Within r2SCAN+rVV10, a coherently strained Ag monolayer on Ru(0001) (remark: the added element's arrangement is assumed) is found to have a work function φ of 4.68 eV.
Within ωB97M-V//ωB97X-D3(BJ), gaseous NiOF (name: fluorooxonickel) (remark: not checked against measurements) is found to have an electron affinity at the fixed neutral geometry of 3.13 eV, an electron affinity E(optimized neutral) − E(optimized anion) of 3.17 eV and a VDE of the anion of 3.21 eV.
substitutional Al on the Ga site in freestanding GaS monolayer was studied in dielectric-dependent range-separated hybrid r2SCAN (remark: the defect holds the carrier little better than the perfect sheet does; a charge is only barely stable; such values missed their lab check), where its double donor level (2+/+) above E_v equals -0.13 eV, its double donor level (2+/+) below E_c equals 4.42 eV, its Fermi-level position of the +2/+1 charge-state transition, with the vacuum level as zero equals -7.47 eV, its donor level (+/0) above E_v equals 0.36 eV, its donor level (+/0) below E_c equals 3.93 eV and its Fermi-level position of the +1/0 charge-state transition, with the vacuum level as zero equals -6.97 eV.
Within ωB97M-V//r2SCAN+rVV10 with a CCSD(T) cluster correction, the etch step (*Si)2(*SiH)SiH + H2O(g) + H2O(g) → (*Si)2(*SiH)Si(OH) + H2(g) + H2O(g) (H2O replacing H, with a second H2O as the proton's relay) on Si(100)(2×1)-H, one H atop each dimer atom (1.18 nm² surface cell) (remark: r2SCAN+rVV10 missed its lab check on barriers) is found to have an E_a from the adsorbed state of 1.66 eV, a relative energy of the transition state, with the separated reactants as zero of 1.01 eV, an E_TS − E_products(ads) of 2.03 eV and a highest overall barrier between any state and a later state, with the desorption step counted of 1.66 eV.
parallel-stacked bilayer GaSe in the AbbA BccB configuration (bottom-up stacking notation, uppercase anions) was studied in LDA (remark: not checked against measurements), where its vdW gap d_vdW (atomic plane to atomic plane) equals 3.098 angstrom, its potential step ΔV (upper minus lower vacuum) equals -30.8 mV, its interlayer C-mode frequency (rigid-layer approximation) equals 14.1 cm-1, its LB mode frequency (rigid-layer approximation) equals 24.9 cm-1 and its average electrostatic potential at the top-layer atoms relative to the bottom-layer atoms equals -32.3 mV.
Within r2SCAN+rVV10//rev-vdW-DF2, the reaction Al(CH3CH(CH2)CH3)2* + NiCl2* → Al(CH3CH(CH2)CH3)2Cl* + NiCl* on Al/Ni-terminated NiAl(110) (remark: this method puts whole depositions too far uphill) is found to have a reaction energy with each species adsorbed separately of 0.04 eV.
An O atom (bonded to 1 In and 2 Ga; 3.15 Å from the defect) at interstitial H (charge +1; as a hydroxyl; nearest metals Ga at 2.4 Å, Zn at 2.4 Å, In at 3.1 Å, Ga at 3.3 Å and Ga at 3.3 Å) in amorphous InGaZnO4 of low density (5.24 g/cm³) was studied in r2SCAN (remark: not checked against measurements; a learned potential made the glass; without the cell's charged background, about 0.2 eV higher per unit of positive charge; with the core hole its sign may differ), where its O 1s BE shift (initial state only) vs. mean O BE of the defect-free film equals 0.10 eV and its ΔE_B(O 1s, initial state) with respect to the same site in the defect-free cell equals -0.37 eV.
atomic Cl adsorbed on α-quartz SiO2(0001) with 9.7 F per nm² (0.70 adsorbates per nm²) was studied in RPBE-D3//r2SCAN+rVV10 (remark: not checked against measurements), where its adsorption energy (negative if bound) equals -0.11 eV and its ΔE_ads relative to ½ Cl2(g) equals 1.18 eV.
the gas-phase dissociation Rh(PMe3)⁺ → Rh + PMe3⁺ was studied in ωB97M-V//ωB97X-D3(BJ) (remark: not checked against measurements; a ground state's spin is unsure; an atom's spin-orbit lowering may be too small), where its ΔE_diss(0 K) equals 3.92 eV.
(O2)_i in a-InZnO (In:Zn = 1:2) (at a site beside a void where it rests at charge 0 as a triplet O2 molecule, with O bonded to In at 2.38 Å, and O bonded to In at 2.57 Å, Fermi level at the conduction band minimum, against O2 gas) was studied in HSE06 (remark: a learned potential made the glass; not checked against measurements, and a related check on crystals missed; without dispersion; one site in one model), where its defect formation energy, q = 0 equals 1.46 eV, its defect formation energy, q = -1 equals 0.53 eV and its defect formation energy, q = -2 equals 0.55 eV.
Within HSE06, a Cu(C) center in 3C-CSi (F-43m, no. 216) (remark: less sure for a partly filled d or f shell; a lower state may be missing; a charge may not be stable; this method missed its lab check) is found to have a double donor level (2+/+) above E_v of 1.35 eV and a double donor level (2+/+) below E_c of 0.87 eV.
Within one-shot HSE06 on r2SCAN+rVV10 orbitals and geometries, a freestanding HfO2 thin film with (111) surfaces and 8 cation layers derived from the cubic P-43m structure (both faces clean, not allowed to lower its symmetry) (remark: not checked against measurements; keeps its phase only while its symmetry is held; the k-mesh can miss a band edge) is found to have a bulk-based electron affinity of the surface with the higher vacuum level of 2.31 eV and a χ (bulk CBM, lower-E_vac side) of 2.27 eV.
the aqueous reaction with reactants HF and InCl2(SbH2)(H2O) and products InFCl2(H2O) and SbH3 (solutes in molecular (undissociated) form, 1 M in pure water, implicit solvation only) was studied in PBE0-D3(BJ)/SMD//B3LYP-D4 (remark: checked against only a few measurements; the continuum hydrates HF too weakly), where its Gibbs free energy change for the reaction at 25 °C equals 44.8 kJ/mol.
tetragonal Hf0.5Zr0.5O2:In,Nb (P42/nmc, 12.5% In and 12.5% Nb relative to all cations) (σ = 0, single SQS configuration, Hf12Zr12In4Nb4O64) was studied in r2SCAN+rVV10, where its average volume per cation equals 33.61 Å^3.
Within RPBE, B2CoW2 (Immm, no. 71) (remark: not checked against measurements) is found to have an areal ballistic conductance for transport normal to the (111) plane of 0.692 ×10¹⁵ S/m² and a ballistic conductance per area, mean over all planes of 0.674 ×10¹⁵ S/m².
CHC/Al3Sc(111), Al/Sc-terminated surface (surface cell area 1.16 nm²) was studied in r2SCAN+rVV10//rev-vdW-DF2 (remark: not checked against measurements; the surface itself rearranges; may be far too high, as forms that rebuild the surface were set aside), where its average formation energy per adsorbed species at 10.3 per square nanometre, relative to CH4 and H2 in the gas phase equals 4.00 eV.
The reaction Si2H6(g) → SiH3* + SiH3* (dissociative adsorption; the two halves go to the two atoms of one dimer) at whichever two nearby dimer atoms give the lowest path (bare Ge and bare Ge) on bare Ge(001)-2×1 surface (2.56 nm² surface cell) was studied in RPBE//r2SCAN+rVV10 (remark: not checked against measurements), where its reactant adsorption energy (negative if bound) equals 0.38 eV and its overall reaction energy, from the separated reactants to the product equals -1.04 eV.
h-ZrRuP (P-62m) (r2SCAN structure) was studied in HSE06, where its (ρ₀λ)_a, constant mean free path equals 28.1 ×10⁻¹⁶ Ω m², its c-axis ρ₀λ figure of merit in the constant-mean-free-path approximation equals 11.1 ×10⁻¹⁶ Ω m² and its resistivity-mean free path product ρλ in the constant-λ approximation (from the orientationally averaged conductivity) equals 18.6 ×10⁻¹⁶ Ω m².
gaseous TiF2Cl2 (name: dichlorodifluorotitanium) was studied in CCSD(T)//ωB97X-D3(BJ) (remark: not checked against measurements; a large triples correction), where its VDE of the anion equals 3.08 eV.
Within LC-ωPBE-D3(BJ)/SMD//B3LYP-D4 with no outer waters, the aqueous conversion of C4H5O6⁻ (singlet, protonated at alcohol O ×2 and carboxyl O) to C4H5O6⁻ (singlet, closed by a hydrogen bond from an acidic OH to another of its oxygens, protonated at alcohol O ×2 and carboxyl O) (ligand, in any protonation state: L-tartrate) (remark: not checked against measurements) is found to have a standard Gibbs energy change at 25 °C of -13.7 kJ/mol.
Randomly placed Co vacancies in CoSi (P213) (12.0 per 100 lattice sites, or 24% of the Co sites) was studied in PBEsol, where its crystallographic density D_x equals 5.95 g cm⁻³ and its ΔV/V_0 vs. the defect-free crystal with equal site count (uncertainty ≥ 0.5 percentage points) equals -3.5 %.
W self-diffusion along the Σ5 (310)[001] symmetric tilt grain boundary in bcc W was studied in r2SCAN (remark: this method missed its lab check), where its W vacancy migration energy along [001] equals 1.72 eV, its W vacancy migration energy along [1-30] equals 2.03 eV, its tungsten self-interstitial migration barrier, [001] direction equals 0.11 eV and its tungsten self-interstitial migration barrier, [1-30] direction equals 0.79 eV.
Within harmonic transition-state theory on r2SCAN+rVV10//rev-vdW-DF2, BH3(ads) → BH2(ads) + H(ads) on Mo(110) at a Cl precoverage of 8.9 nm⁻² (surface cell area 1.12 nm²) (remark: the same calculation in rev-vdW-DF2 missed its lab check on clean surfaces' barriers; the layer rearranges into a higher form than its reference, and a lower one may exist) is found to have a decadic logarithm of the forward rate coefficient in s⁻¹ at 200 °C of 9.4, a decadic logarithm of the forward rate coefficient in s⁻¹ at 300 °C of 10.0, a decadic logarithm of the forward rate coefficient in s⁻¹ at 400 °C of 10.5 and a 300 °C reverse rate constant per site at unit coverages, log10(k/s⁻¹) of 7.2.
Within r2SCAN+rVV10//rev-vdW-DF2, cyclo[CH(SiH3)CHCHCHCH] adsorbed on MoSi2(112), tetragonal polymorph, Si-terminated (remark: the same calculation in rev-vdW-DF2 missed its lab check) is found to have an adsorption energy E_ads (negative = bound) of -1.80 eV and a ΔE_f (vs. SiH4(g), CH4(g), H2(g)) of 4.97 eV.
Randomly placed Zr atoms on Si sites in ZrSi2 (Cmcm) (5.9 per 100 lattice sites, or 9% of the Si sites, atoms at rest, averaged over directions) was studied in PBEsol + Kubo-Greenwood (remark: not checked against measurements; the lattice partly rebuilt itself on relaxing), where its ρ_0 equals 185 micro-ohm cm and its residual resistivity per unit defect concentration equals 31 μΩ cm per % of sites.
Within optB88-vdW//rev-vdW-DF2, the reaction MoO(NH)(OH)Cl* → Mo(NH)(OH)Cl* + O* on Mo/N-terminated β-Mo2N(001) (remark: the same calculation in rev-vdW-DF2 missed its lab check; the program warned about an electronic state) is found to have an activation energy from the adsorbed reactant of 1.53 eV.
Within HSE06 on r2SCAN+rVV10 geometries, In-doped wurtzite AlN with In on 8.33% of cation sites ((0001) film, in-plane biaxial strain -3%, a single quasi-random Al44In4N48 configuration, best (lowest) unconstrained path found for reversing P in 48 f.u.) is found to have a theoretical E_g (at the transition state) of 4.74 eV.
One Xe atom in C96H54 model of a-C:H at 36 at% H (at the minimum-energy site of one simulation cell, centre 2.62 Å from the closest atom of the guest-free glass, closest contact Xe···H = 2.72 Å) was studied in r2SCAN on r2SCAN+rVV10 geometries (remark: not checked against measurements; the glass is a bond-switching model), where its binding energy of the dissolved species in the host (free gas as zero, negative if bound) equals 0.21 eV.
GaLi2Pd (F-43m, no. 216) (crystal structure from r2SCAN) was studied in r2SCAN + spin-orbit coupling, where its areal ballistic conductance for transport normal to the (001) plane equals 0.931 ×10¹⁵ S/m², its areal ballistic conductance for transport normal to the (110) plane equals 0.884 ×10¹⁵ S/m² and its areal ballistic conductance for transport normal to the (111) plane equals 0.902 ×10¹⁵ S/m².
An O atom (neighbours Zn at 1.90 Å (which has 4 O), Zn at 1.96 Å (4 O), Zn at 1.98 Å (5 O), Zn at 2.03 Å (4 O)) in non-crystalline In–Ga–Zn oxide with [In]:[Ga]:[Zn] = 5:1:6 (quenched structure 2, no defects, broadening of 1 eV, energy axis shifted so the ZnO peak matches experiment) was studied in r2SCAN with a full core hole (remark: such values missed their lab check; a learned potential made the glass), where its leading-edge position of the O K-edge XAS at σ_abs = 0.25 Mb equals 531.81 eV, its O K-edge XAS centroid (528–548 eV) equals 538.90 eV, its location of the 1st of 2 maxima in the O K-edge absorption cross-section equals 534.6 eV and its energy of the 2nd of 2 peaks in the O K-edge XANES equals 546.6 eV.
Within r2SCAN ΔSCF, a Ti atom (bonded to 5 N at 2.05 to 2.13 Å; 2.2 Å from the defect's centre; 2.0 Å into the electrode from the electrode's outer plane) at an N vacancy (4.3 Å into the electrode from the electrode's outer plane) in a stack of TiN(001)–amorphous HfO2–TiN(001) junction with O added at an areal density of 5.2 nm⁻² (remark: atoms' shifts narrowly missed their lab check; one small model of the interface; the stack has a lower, rebuilt form; includes a wider rearrangement of the stack) is found to have a Ti 2p core-level shift relative to the same atom in the defect-free structure of -0.49 eV.
gaseous SiF2(OMe) (name: difluoro(methoxo)silicon) was studied in ωB97M-V without VV10//ωB97X-D3(BJ), where its permanent electric dipole moment equals 2.54 D.